| Compound | Symmetry | System | Method | Remark | Result |
|---|---|---|---|---|---|
| α-cristobalite SiO2(101) surface with 4.9 single silanol groups per nm² | - | band of the bend of OH bonded to Hf and Si (one mode per cell) at the reacting site before the step O-HfCl3* + tBuOH → O-HfCl2(OtBu)* + HCl (earlier: HfCl4 binds at O-H and loses Cl as HCl), 1.6 nm² cell | DFT (PBEsol) | such values missed their lab check in r2SCAN+rVV10 | harmonic wavenumber 1143 cm⁻¹ |
| bare Ir(111) | - | band of the Si-Cl stretch of Cl bonded to Ir and Si (mixed with the symmetric Ir-Si stretch of SiH bonded to Cl and two Ir; the higher in wavenumber of 2 such; one mode per cell) at the reacting site before the step SiH2Cl* → SiH2* + Cl* (earlier: SiH2Cl2 dissociates at its bond to Cl), 1.0 nm² cell | DFT (PBEsol) | such values missed their lab check in r2SCAN+rVV10; one H had left the Si atom beforehand, which the equation doesn't show | harmonic wavenumber 444 cm⁻¹ |
| β-Si3N4(10-10) with NH2 and NH coverages of 4.5 and 4.5 nm⁻² | - | band of the rock of NH2 bonded to Si (2 modes per cell) at the reacting site before the step N-H* + SiMe3(NMe2) → N-SiMe3* + HNMe2, 1.3 nm² cell | DFT (PBEsol) | such values missed their lab check in r2SCAN+rVV10 | ω_harm (intensity-weighted mean) 922 cm⁻¹ |
| bare Ru(0001) | - | band of the umbrella of CH3 bonded to N (mixed with the antisymmetric deformation of CH3 bonded to N; 7 modes per cell) at the reacting site after the step Ti(NMe2)4 → Ti(NMe2)3* + NMe2*, 1.0 nm² cell | r2SCAN+rVV10 | such values missed their lab check in r2SCAN+rVV10; the product may have lower forms | ω_harm (intensity-weighted mean) 1432 cm⁻¹; vibrational wavenumber in the harmonic approximation with hydrogen exchanged for deuterium 1080 cm⁻¹ |
| Si(100)-(2×1), with one OH and one H on each dimer, and every OH on the same side of the row | - | band of the Si-O stretch of OH bonded to Si (3 modes per cell) at the reacting site before the step O-H* + HfCl4 → O-HfCl3* + HCl, 1.2 nm² cell | r2SCAN+rVV10 | - | ω_harm (intensity-weighted mean) 821 cm⁻¹; vibrational wavenumber in the harmonic approximation with hydrogen exchanged for deuterium 831 cm⁻¹ |
| bare (110)-oriented Mo | - | band of the torsion of CH3 bonded to three Mo (one mode per cell) at the reacting site after the step GaMe3 → GaMe2* + Me*, 1.1 nm² cell | DFT (PBEsol) | such values missed their lab check in r2SCAN+rVV10; the product may have lower forms | harmonic wavenumber 466 cm⁻¹ |
| HfO2 | Pca21 | N on O's site next to Ti on Hf's site, charge +1, at a 3-fold site of O, C1 symmetry, local vibrational mode: the only one, mainly a stretch of O-N | r2SCAN meta-GGA | its lab check passed, but had no case like this; may lie within the host's longitudinal optical band | harmonic wavenumber 821 cm⁻¹; localised-mode wavenumber in the harmonic approximation for ¹⁵N rather than ¹⁴N on the defect's N site 808 cm⁻¹; harmonic LVM frequency with one ¹⁶O located 1.51 Å from the defect N replaced by ¹⁸O 806 cm⁻¹ |
| amorphous InGaZnO4 with a surface OH density of 6.9 nm⁻² | - | band of the Ga-O stretch of OH bonded to Ga (mixed with the bend of OH bonded to two Zn; the lower in wavenumber of 2 such; one mode per cell) at the reacting site before the step O-HfCl3* + H2O → O-HfCl2(OH)* + HCl (earlier: HfCl4 binds at O-H and loses Cl as HCl), 1.2 nm² cell | r2SCAN+rVV10 | such values missed their lab check in r2SCAN+rVV10; one small patch, and a learned potential made the glass; other bonds also changed, which the equation doesn't show | harmonic wavenumber 631 cm⁻¹ |
| MgO(111) with a bridging OH density of 13.1 nm⁻² | - | band of the bend of OH bonded to three Mg (the 2nd highest in wavenumber of 4 such; one mode per cell) at the reacting site after the step O-H* + Hf(NMe2)4 → O-Hf(NMe2)3* + HNMe2, 0.9 nm² cell | rev-vdW-DF2 | such values missed their lab check in r2SCAN+rVV10; the product may have lower forms | harmonic wavenumber 853 cm⁻¹ |
| diamond-cubic Ge | Fd-3m | S on Ge's site next to interstitial O, at the measured lattice, charge +1, Cs symmetry, local vibrational mode: the 2nd highest of 3 | r2SCAN meta-GGA | the cell may be too small | harmonic wavenumber 454 cm⁻¹; harmonic wavenumber for a supercell of 64 lattice sites with single-k-point sampling 443 cm⁻¹; harmonic LVM frequency with the defect's ¹⁶O replaced by ¹⁸O 439 cm⁻¹ |
| wurtzite gallium(III) nitride | - | nearest-neighbor N_i–N_i pair, charge +1, C1 symmetry, local vibrational mode: the 2nd highest of 7, shared by the defect's N and N | PBEsol at r2SCAN's lattice | - | harmonic wavenumber 1202 cm⁻¹ |